First-principles data

formula, case, functional, remark, result
"hydroxylated m-ZrO2(-111), bridging OH coverage 4.5 nm⁻²", "MoOF4 adsorbed, A = 1.33 nm² per cell", r2SCAN+rVV10, includes a rearrangement of the surface, "change in the cell's dipole moment on adsorption (positive if its positive end points outward) -0.63 e Å; zero-point correction to the adsorption energy 0.05 eV; harmonic entropy of adsorption (250 °C, 1 bar) -199 J/(mol K)"
amorphous WO3 with 4.1 OH per nm² (a model of tungsten's native oxide), "methoxo(methyl)bis(methylcyclopentadienyl)hafnium adsorbed, 1.46 nm² cell", r2SCAN+rVV10, one patch of a glass that a learned potential made, "change in the cell's dipole moment on adsorption (positive if its positive end points outward) 0.53 e Å; zero-point correction to the adsorption energy 0.12 eV; harmonic entropy of adsorption (250 °C, 1 bar) -255 J/(mol K)"
amorphous Al2O3 surface with an OH density of 7.2 nm⁻², "pentakis(dimethylamido)tantalum adsorbed, A = 1.11 nm² per cell", r2SCAN+rVV10, crowded by its periodic images; includes a rearrangement of the surface; one patch of a glass that a learned potential made; the slab has a lower form, "change in the cell's dipole moment on adsorption (positive if its positive end points outward) 0.28 e Å; zero-point correction to the adsorption energy 0.15 eV; harmonic entropy of adsorption (250 °C, 1 bar) -275 J/(mol K)"
"methylated amorphous SiO2 (a model of SiOCH), with 2.8 Si-CH3 and 1.4 OH per nm²", "bis(diethylamino)silane adsorbed, 1.45 nm² cell", r2SCAN+rVV10, one patch of a glass that a learned potential made; the slab may have a lower form, "change in the cell's dipole moment on adsorption (positive if its positive end points outward) 0.19 e Å; zero-point correction to the adsorption energy 0.06 eV; harmonic entropy of adsorption (250 °C, 1 bar) -220 J/(mol K)"
Mo(110) with a (2×1) overlayer of 0.5 ML O in threefold hollow sites, "HfCl4 adsorbed, A = 1.12 nm² per cell", r2SCAN+rVV10, -, "change in the cell's dipole moment on adsorption (positive if its positive end points outward) -0.30 e Å; change in work function on adsorption 0.48 eV; zero-point correction to the adsorption energy 0.02 eV; harmonic entropy of adsorption (250 °C, 1 bar) -170 J/(mol K)"
clean W(110), "NH3 adsorbed on a full inhibitor layer of acetylacetone (enol) (bound by Hacac → C5H7O2* + ½ H2; 2.7 per nm²), A = 1.48 nm² per cell", r2SCAN+rVV10, -, "change in the cell's dipole moment on adsorption (positive if its positive end points outward) 0.23 e Å; change in work function on adsorption -0.28 eV; zero-point correction to the adsorption energy 0.14 eV; harmonic entropy of adsorption (250 °C, 1 bar) -158 J/(mol K)"
amorphous Ta2O5 surface with an OH density of 4.7 nm⁻², "dicarbonyl(cyclopentadienyl)(ethyl)ruthenium adsorbed, A = 1.27 nm² per cell", r2SCAN+rVV10, one patch of a glass that a learned potential made; the slab has a lower form, "change in the cell's dipole moment on adsorption (positive if its positive end points outward) -0.42 e Å; zero-point correction to the adsorption energy 0.04 eV; harmonic entropy of adsorption (250 °C, 1 bar) -199 J/(mol K)"
clean Ru(0001), "tetrakis(tert-butoxo)hafnium adsorbed, A = 1.57 nm² per cell", r2SCAN+rVV10, -, "change in the cell's dipole moment on adsorption (positive if its positive end points outward) 1.19 e Å; change in work function on adsorption -1.39 eV; zero-point correction to the adsorption energy -0.07 eV; harmonic entropy of adsorption (250 °C, 1 bar) -284 J/(mol K)"
amorphous Si3N4 with 4.3 F and 4.3 NH per nm², "(dimethylamino)trimethylsilane adsorbed, 1.16 nm² cell", r2SCAN+rVV10, one patch of a glass that a learned potential made; the slab has a lower form, "change in the cell's dipole moment on adsorption (positive if its positive end points outward) 0.25 e Å; zero-point correction to the adsorption energy 0.06 eV; harmonic entropy of adsorption (250 °C, 1 bar) -190 J/(mol K)"
amorphous RuO2 film on Ru(0001) bearing 3.8 OH/nm² (model of the native oxide on Ru), "MoF6 adsorbed, A = 1.57 nm² per cell", r2SCAN+rVV10, a structure isn't fully relaxed; one patch of a glass that a learned potential made; the reference surface relaxed to a lower form, "change in the cell's dipole moment on adsorption (positive if its positive end points outward) -0.62 e Å; change in work function on adsorption 0.71 eV; zero-point correction to the adsorption energy 0.02 eV; harmonic entropy of adsorption (250 °C, 1 bar) -177 J/(mol K)"
bare TiN(100), "butylamine adsorbed, 1.16 nm² cell", r2SCAN+rVV10, -, "change in the cell's dipole moment on adsorption (positive if its positive end points outward) 0.42 e Å; change in work function on adsorption -0.66 eV; zero-point correction to the adsorption energy 0.05 eV; harmonic entropy of adsorption (250 °C, 1 bar) -186 J/(mol K)"
bare Cu(111), "acetone adsorbed, 0.88 nm² cell", r2SCAN+rVV10, -, "change in the cell's dipole moment on adsorption (positive if its positive end points outward) 0.67 e Å; change in work function on adsorption -1.36 eV; zero-point correction to the adsorption energy 0.01 eV; harmonic entropy of adsorption (250 °C, 1 bar) -142 J/(mol K)"
clean Co(0001), "butylphosphonic acid adsorbed, A = 1.47 nm² per cell", r2SCAN+rVV10, -, "change in the cell's dipole moment on adsorption (positive if its positive end points outward) 0.75 e Å; change in work function on adsorption -0.92 eV; zero-point correction to the adsorption energy -0.02 eV; harmonic entropy of adsorption (250 °C, 1 bar) -213 J/(mol K)"
dimerized Si(100)-(2×1) surface saturated with one Cl atom per dimer atom, "AsH3 adsorbed, A = 1.18 nm² per cell", r2SCAN+rVV10, -, "change in the cell's dipole moment on adsorption (positive if its positive end points outward) 0.03 e Å; zero-point correction to the adsorption energy 0.02 eV; harmonic entropy of adsorption (250 °C, 1 bar) -107 J/(mol K)"
amorphous TiO2 surface with an OH density of 4.1 nm⁻², "dichlorobis(cyclopentadienyl)hafnium adsorbed, A = 1.46 nm² per cell", r2SCAN+rVV10, one patch of a glass that a learned potential made, "change in the cell's dipole moment on adsorption (positive if its positive end points outward) 0.50 e Å; zero-point correction to the adsorption energy 0.07 eV; harmonic entropy of adsorption (250 °C, 1 bar) -212 J/(mol K)"
amorphous HfO2 surface with an OH density of 6.7 nm⁻², "tetrakis(dimethylamido)zirconium adsorbed, A = 1.19 nm² per cell", r2SCAN+rVV10, one patch of a glass that a learned potential made, "change in the cell's dipole moment on adsorption (positive if its positive end points outward) 0.21 e Å; zero-point correction to the adsorption energy 0.07 eV; harmonic entropy of adsorption (250 °C, 1 bar) -228 J/(mol K)"
bare (001) face of TiSi2 in the C54 structure (Strukturbericht notation), "dichlorobis(cyclopentadienyl)hafnium adsorbed, A = 1.57 nm² per cell", r2SCAN+rVV10, the adsorbed molecule has a nearly broken bond; the slab has a lower form, "change in the cell's dipole moment on adsorption (positive if its positive end points outward) -0.04 e Å; change in work function on adsorption 0.01 eV; zero-point correction to the adsorption energy -0.06 eV; harmonic entropy of adsorption (250 °C, 1 bar) -197 J/(mol K)"
pristine (100) surface of TiC, "butanethiol adsorbed, A = 1.21 nm² per cell", r2SCAN+rVV10, -, "change in the cell's dipole moment on adsorption (positive if its positive end points outward) 0.40 e Å; change in work function on adsorption -0.60 eV; zero-point correction to the adsorption energy 0.02 eV; harmonic entropy of adsorption (250 °C, 1 bar) -179 J/(mol K)"
"AlN(0001) with every outermost Al atom capped, 75% by NH2 and 25% by NH3", "dicarbonyl(methylcyclopentadienyl)(nitrosyl)molybdenum adsorbed, A = 1.00 nm² per cell", r2SCAN+rVV10, the polar slab has an unscreened field, "change in the cell's dipole moment on adsorption (positive if its positive end points outward) 0.04 e Å; zero-point correction to the adsorption energy 0.01 eV; harmonic entropy of adsorption (250 °C, 1 bar) -188 J/(mol K)"